DFT results

1. Ba2CuWO6 [Fm-3m]: LAK electronic density of states near the Fermi level (within about 0.2 eV) 0.411 states/eV per atom
2. CdZnTe2 [P-4m2]: PBEsol electron effective mass 0.07 mₑ
3. Sc4InN5 [C2/m], -1.6% biaxial strain in the (001) plane: WC calculated min. direct gap 1.310 eV
4. Al4P2AsSb [Pmm2]: GFN1-xTB (tight binding) atomic volume 22 Å3/atom
5. NbMo3 [R-3m]: PBEsol (remark: without LO-TO splitting) maximum zone-center phonon frequency (no LO-TO splitting) 272 1/cm
6. HfCu [Pm-3m]: PBE electronic density of states near the Fermi level (within about 0.2 eV) 1.508 states/eV per atom, mean Fermi speed 2.499 10⁵ m/s, GH 25.09 GPa, VRH-averaged elastic modulus E 70.70 GPa, elastic stiffness c11 144.2 GPa, elastic stiffness c12 121.7 GPa
7. rock-salt HfC [Fm-3m], -1% biaxial strain in the (001) plane: SevenNet-0 (machine-learned potential) lowest zone-centre optic mode frequency (negative when imaginary) 347.2 1/cm
8. AgGaSSe [Pm], -2.25% equibiaxial strain in (010): PBE+D3(BJ) atomic volume 18 Å3/atom
9. LaLuAl2O6 [R3]: optB88-vdW electron effective mass 1.45 mₑ
10. β-FeB [Pnma], +2% (001) biaxial strain, out-of-plane dimension fixed: PET-OMat-S (machine-learned potential) energy difference ΔE with respect to the unstrained lattice 10.61 meV per atom, average in-plane stress (σxx + σyy)/2 (tensile > 0) 10.09 GPa
11. Co4B3 [C2/c], +1.5% equibiaxial strain in (100): PBE electronic density of states near the Fermi level (within about 0.4 eV) 0.944 states/eV per atom, spin polarization around the Fermi energy -25.45 %, max. atomic spin moment ms 0.343 Bohr magnetons, energy difference ΔE with respect to the unstrained lattice 4.591 meV per atom, average in-plane stress (σxx + σyy)/2 (tensile > 0) 5.845 GPa
12. SrC2N2Se2 [C2/c]: PBEsol formation energy per atom -0.3 eV atom⁻¹
13. CdZnO2 [Cm], at 12 GPa: HSEsol calculated min. direct gap 1.528 eV
14. Sr2Pb2As3Cl3 [Cm]: PBE average distance from the Pb site to its first coordination shell 3.163 Å
15. Au2In6Sn [P-3m1], P-3m1 chemical order, 33% hetero-pairs: PET-MAD-S 1.6 (machine-learned potential) atomic volume 26 Å3/atom
16. Zn2SSe [R3m]: CHGNet 0.3.0+D3(BJ) (machine-learned potential) atomic volume 21 Å3/atom
17. W2MoS3Se3, atomically thin sheet: PBE lattice parameter a 3.255 Å, b-axis length 16.88 Å, mean nearest-neighbour distance 2.455 Å, thickness between the outermost atoms 3.438 Å
18. Ti2CuAl [P4/mmm], sheared by +1.8% between the [001] and [110] axes: SevenNet-0 (machine-learned potential) energy difference ΔE with respect to the unstrained lattice 0.739 meV per atom, shearing stress 0.864 GPa
19. Ti2Al3C4 [P63/mmc]: PET-MAD-S 1.6 (machine-learned potential) formation energy per atom -0.6 eV atom⁻¹
20. rock-salt CsF [Fm-3m], +2% biaxial strain in the (001) plane: r2SCAN energy difference ΔE with respect to the unstrained lattice 2.909 meV per atom, average in-plane stress (σxx + σyy)/2 (tensile > 0) 1.011 GPa
21. TaMoS3Se [P3m1], +1% biaxial strain in the (0001) plane: r²SCAN+D3(BJ) lattice parameter a 3.314 Å, unit-cell edge length c 12.37 Å, ρ 6.379 g cm⁻³, mean nearest-neighbour distance 2.463 Å, shortest S–neighbor distance in the first coordination shell 2.424 Å, maximum first-shell bond length around sulfur 2.466 Å
22. TiHf2NbO8 [Cmmm], +2.4% (001) biaxial strain, out-of-plane dimension fixed: PBEsol calculated band-gap energy 0.0 eV
23. Sc2InAlO6 [R3], 6 GPa: r2SCAN lowest zone-centre optic mode frequency (negative when imaginary) 178.9 1/cm, mean clamped-ion dielectric constant 4.071, directionally averaged long-wavelength refractive index 2.018, birefringence (ne − no) -0.059
24. Li2BiAsO6 [R3]: PBEsol calculated band-gap energy 1.7 eV
25. BAlAs2 [P3m1]: PBEsol atomic volume 18 Å3/atom
26. Li8SiGeO8 [Amm2]: PET-MAD-S 1.6 (machine-learned potential) atomic volume 9 Å3/atom
27. zinc-blende InN: HSE06 calculated band-gap energy 0.4 eV [observed: band gap 0.61 eV (zincblende, direct)]
28. zinc-blende HgS: r2SCAN GH 14.54 GPa, VRH-averaged elastic modulus E 40.31 GPa, elastic stiffness c11 69.13 GPa, elastic stiffness c12 54.25 GPa, elastic stiffness c44 22.71 GPa, Poisson's ratio νH in the Hill approximation 0.387 [observed: C11 81.3 GPa (β, 300 K), C12 62.2 GPa (β, 300 K), C44 26.4 GPa (β, 300 K)]
29. layered perovskite Sr2RuO4 [I4/mmm], -2.25% equibiaxial strain in (001): PBEsol lattice parameter a 3.747 Å, unit-cell edge length c 12.88 Å, ρ 6.251 g cm⁻³, mean nearest-neighbour distance 2.097 Å, shortest Ru–neighbor distance in the first coordination shell 1.873 Å, maximum first-shell bond length around ruthenium 2.086 Å [observed: unstrained Sr2RuO4 (K2NiF4 type, I4/mmm): a = 3.87, c = 12.74 Å, density 5.911 g/cm³]
30. WC [Fm-3m], -0.5% equibiaxial strain in (110): PBEsol (remark: without LO-TO splitting) maximum zone-center phonon frequency (no LO-TO splitting) 444 1/cm
31. Mn3Co3Pt2 [P4mm], +1.2% uniaxial strain along [110]: PET-OMat-S (machine-learned potential) (remark: not the ground state) energy difference ΔE with respect to the unstrained lattice 1.030 meV per atom, uniaxial stress (+ tensile, − compressive) 2.109 GPa
32. Sc2GaAlO6 [P-6m2], uniaxial [1-100] strain of -2.25%, laterally clamped: PBEsol harmonic mean of the directional hole effective masses 1.148 mₑ, energy difference ΔE with respect to the unstrained lattice 5.474 meV per atom, uniaxial stress (+ tensile, − compressive) -7.442 GPa